Computed values

bare ruthenium(0001), reaction Ru(acac)3 → C15H20O6Ru* + H* (by C-H scission; Ru(acac)3 = tris(acetylacetonato)ruthenium) at a full inhibitor layer of bis(dimethylamino)dimethylsilane (bound by SiMe2(NMe2)2 → SiC6H17N2* + ½ H2; 1.9 per nm²), less one molecule per cell,, A = 1.57 nm² per cell by rev-vdW-DF2//r2SCAN+rVV10 (remark: not checked against measurements; the top may be a constrained point on the way into the layer) → energy of the transition state with respect to the separated reactants -0.21 eV, ΔE‡ shift of the TS level by the inhibitor (inhibited − uninhibited, best site on each) 2.68 eV
bare copper(111), reaction C2H2N3* + H2O → triazole + OH* at a full inhibitor layer of 1,2,4-triazole (bound by triazole → C2H2N3* + ½ H2; 5.4 per nm²), lateral cell area 1.48 nm², under 10 Pa of gas by transition-state theory on r2SCAN+rVV10 (remark: this method missed its lab check on layers' densities and losses; an upper limit; from a constrained structure, not a true saddle; with estimated vibrations) → log10 of the reactive sticking coefficient at 250 °C -4.3
Mo(110), with half a layer of O in threefold hollows (2×1), tricarbonyl(trimethylenemethane)ruthenium adsorbed on a full inhibitor layer of aniline (bound by aniline → C6H6N* + ½ H2; 3.9 per nm²), less one molecule per cell,, 1.82 nm² cell by rev-vdW-DF2//r2SCAN+rVV10 (remark: not checked against measurements) → molecular ΔE<sub>ads</sub> (negative for binding) -0.48 eV
amorphous TiO2 with 4.1 OH per nm², carrying the product of O-H* + RuCpEt(CO)2 → O-Ru(C5H5)(CO)2* + C2H6, reaction Ru(C5H5)(CO)2* + H2 → RuH(CO)2* + CpH, 1.46 nm² cell by HSE06-D3(BJ)//r2SCAN+rVV10 (remark: not checked against measurements; one patch of a glass that a learned potential made) → reaction energy with the products still adsorbed, referenced to the separated reactants 0.56 eV
a-HfO<sub>2</sub> slab with 6.7 surface OH per nm², reaction O-H* + HfCl4 → O-HfCl3* + HCl at a full inhibitor layer of isopropanol (bound by iPrOH + OH* → C3H7O* + H2O; 5.0 per nm²), A = 1.19 nm² per cell by ωB97M-V//r2SCAN+rVV10 (remark: not checked against measurements; from a constrained structure, not a true saddle; one patch of a glass that a learned potential made) → energy of the transition state with respect to the separated reactants 1.76 eV, activation energy E<sub>a</sub> referenced to the adsorbed state 2.28 eV, ΔE‡ shift of the TS level by the inhibitor (inhibited − uninhibited, best site on each) 3.36 eV
a-SiO<sub>2</sub> slab with 4.1 surface OH per nm², reaction O-[C3H9Si]* + LaCp3 → O-La(C5H5)2* + [C3H9Si]C5H5 (LaCp3 = tris(cyclopentadienyl)lanthanum) at a full inhibitor layer of (dimethylamino)trimethylsilane (bound by SiMe3(NMe2) + H* → SiC3H9* + C2H7N; 2.8 per nm²), lateral cell area 1.45 nm², under 10 Pa of gas by transition-state theory on HSE06-D3(BJ)//r2SCAN+rVV10 (remark: not checked against measurements; a higher saddle may lie on the way; from a constrained structure, not a true saddle; one patch of a glass that a learned potential made; the slab has a lower form; the true top may be higher; with estimated vibrations) → common logarithm of the forward reaction rate coefficient (per second, from the adsorbed state) at 250 °C -12.8, log k<sub>b</sub> (base 10, backward reaction, s⁻¹) at 250 °C 3.4, log10 of the reactive sticking coefficient at 250 °C -22.4
Ge(100)-(2×1), with one H on each dimer atom, Si2H6 adsorbed, 1.28 nm² cell, gas at 10 Pa by transition-state theory on HSE06-D3(BJ)//r2SCAN+rVV10 (remark: not checked against measurements) → log10 of the equilibrium fractional coverage by the intact molecule at 250 °C, ignoring reactions -6.7
bare tungsten(110), reaction Mo(CO)6 → Mo(CO)5* + CO* at a full inhibitor layer of aniline (bound by aniline → C6H6N* + ½ H2; 2.7 per nm²), A = 1.48 nm² per cell by r2SCAN+rVV10 (remark: not checked against measurements) → reaction energy with the products still adsorbed, referenced to the separated reactants -2.01 eV
clean TiN (100) facet, reaction ZrCp(NMe2)3 → Zr(C5H5)(NMe2)2* + NMe2* (ZrCp(NMe2)3 = (cyclopentadienyl)tris(dimethylamido)zirconium) at a full inhibitor layer of aniline (bound by aniline → C6H6N* + ½ H2; 4.5 per nm²), less one molecule per cell,, A = 1.78 nm² per cell by r2SCAN+rVV10 → Zr–N distance between the reacting atoms in the transition state 2.97 Å, N–Ti distance between the reacting atoms in the transition state 2.42 Å
bare cubic TaN(100), distorted versus methylated amorphous SiO2 (a model of SiOCH), with 2.8 Si-CH3 and 1.4 OH per nm², initial uptake of tricarbonyl(2,3-dimethylbutadiene)ruthenium with no inhibitor, gas-phase precursor at a pressure of 10 Pa by transition-state theory on optB88-vdW//r2SCAN+rVV10 (no better than guessing on published processes) (remark: r2SCAN+rVV10 missed its lab check on sticking probabilities; first steps on ideal surfaces, not a film's selectivity; one patch of a glass that a learned potential made; the slab may have a lower form; this approach missed its lab check on selectivity; uptake on SiOCH may be too low; uptake on TaN(100) may be too high) → log₁₀(r(TaN(100))/r(SiOCH)), T = 150 °C 10.5
amorphous MoO3 with 4.1 OH per nm² (a model of molybdenum's native oxide), carrying the product of Ru(PhEt)(Et-chd) → Ru(PhEt)* + Et-chd, reaction Ru(PhEt)* + H2 → RuH(PhEt·H)*, A = 1.46 nm² per cell by HSE06-D3(BJ)//r2SCAN+rVV10 (remark: not checked against measurements; a lower path may exist; a structure isn't fully relaxed; an approximate top, which may be no true saddle; includes a rearrangement of the surface; its electronic state is in doubt; one patch of a glass that a learned potential made; the precursor's own reaction is doubtful) → activation energy E<sub>a</sub> referenced to the adsorbed state 1.50 eV
amorphous Si3N4 with 4.3 NH2 and 4.3 NH per nm², carrying the product of N-H* + MoO2(acac)2 → N-MoO2(acac)* + Hacac, H2 adsorbed, A = 2.33 nm² per cell by transition-state theory on optB88-vdW//r2SCAN+rVV10 (remark: not checked against measurements; one patch of a glass that a learned potential made; the precursor's own reaction is doubtful; the reference surface relaxed to a lower form; the slab has a lower form) → log10[k<sub>des</sub>,mol (s⁻¹)] at 150 °C 12.5, log10[k<sub>des</sub>,mol (s⁻¹)] at 250 °C 12.5, log10[k<sub>des</sub>,mol (s⁻¹)] at 350 °C 12.5, log10[k<sub>des</sub>,mol (s⁻¹)] at 450 °C 12.4
amorphous Al2O3 with 7.2 OH per nm², reaction GaCl3 → GaCl2* + Cl* at a full inhibitor layer of aniline (bound by aniline + OH* → C6H6N* + H2O; 4.5 per nm²), less one molecule per cell,, 1.11 nm² cell by HSE06-D3(BJ)//r2SCAN+rVV10 (remark: not checked against measurements; one patch of a glass that a learned potential made; the slab has a lower form) → reaction energy with the products still adsorbed, referenced to the separated reactants -1.62 eV
bare platinum(111), MoO2Cl2 adsorbed on a full inhibitor layer of butylphosphonic acid (bound by BuPO3H2 → PC4H10O3* + ½ H2; 4.8 per nm²), A = 1.67 nm² per cell by r2SCAN+rVV10 (remark: not checked against measurements) → molecular ΔE<sub>ads</sub> (negative for binding) -0.78 eV
silicon (100)-(2×1) surface in which every dimer carries one NH<sub>2</sub> group and one hydrogen atom (NH<sub>2</sub> always on the same side of the row), reaction Si-H* + MoCl5 → Si-Cl* + MoHCl4, A = 1.18 nm² per cell by optB88-vdW//r2SCAN+rVV10 (remark: r2SCAN+rVV10 missed its lab check on barriers) → energy of the transition state with respect to the separated reactants -0.70 eV
Co(0001), with a full layer of H in fcc hollows, reaction Ru(tmm)(CO)3 → Ru(tmm)(CO)2* + CO* (Ru(tmm)(CO)3 = tricarbonyl(trimethylenemethane)ruthenium), 0.84 nm² cell by optB88-vdW//r2SCAN+rVV10 (remark: r2SCAN+rVV10 missed its lab check on barriers; a lower path may exist) → activation energy E<sub>a</sub> referenced to the adsorbed state 2.12 eV, energy of the transition state with respect to the separated reactants 1.53 eV
(2×1)-reconstructed Si<sub>0.5</sub>Ge<sub>0.5</sub>(100) with every dimer atom capped by one H, versus a-SiO<sub>2</sub> bearing 4.1 OH nm⁻², initial uptake of B2H6 with no inhibitor, gas-phase precursor at a pressure of 10 Pa by transition-state theory on HSE06-D3(BJ)//r2SCAN+rVV10 (no better than guessing on published processes) (remark: r2SCAN+rVV10 missed its lab check on sticking probabilities; first steps on ideal surfaces, not a film's selectivity; one patch of a glass that a learned potential made; the slab has a lower form; this approach missed its lab check on selectivity; uptake on H-terminated SiGe may be too low) → log10 of the uptake rate on SiGe:H relative to that on SiO<sub>2</sub>, 400 °C -2.1, log10 of the uptake rate on SiGe:H relative to that on SiO<sub>2</sub>, 500 °C -1.6, log10 of the uptake rate on SiGe:H relative to that on SiO<sub>2</sub>, 600 °C -1.3
GaN(0001) slab in which three of every four top gallium atoms carry OH and the fourth carries H<sub>2</sub>O, reaction Mo(CO)6 → Mo(CO)5* + CO, lateral cell area 1.05 nm², under 10 Pa of gas by transition-state theory on ωB97M-V//r2SCAN+rVV10 (remark: r2SCAN+rVV10 missed its lab check on sticking probabilities; the polar slab has an unscreened field; the slab has a lower form) → log10 of net reaction events per site per second at 150 °C, disregarding competing reactions -11.5, log10 of net reaction events per site per second at 250 °C, disregarding competing reactions -9.3, log10 of net reaction events per site per second at 350 °C, disregarding competing reactions -7.8, log10 of net reaction events per site per second at 450 °C, disregarding competing reactions -6.7